Simulation summary

| Formula | Symmetry | Functional | Result |
|---|---|---|---|
| YFeGe2 | Pnma | r2SCAN | Bader partial charge averaged over Y sites 1.65 e; Bader partial charge averaged over Fe sites 0.15 e; Bader partial charge averaged over Ge sites -0.90 e |
| MgRhPdSb | F-43m | r2SCAN | elastic stiffness constant C11 149 GPa; elastic stiffness constant C12 125 GPa; elastic stiffness constant C44 62.9 GPa |
| BaCaMg17 | R3m | r2SCAN | ρλ along the worst axis 21.5 ×10⁻¹⁶ Ω m² |
| BaInSn | Imm2 | r2SCAN | solar-weighted absorptance of an optically thick sample 48 %; visible light transmittance of a 10 nm film 22 %; width of the photon-energy range with hyperbolic dispersion 0.00 eV; average interband dielectric loss factor ε″ over the 800–2500 nm band 23 |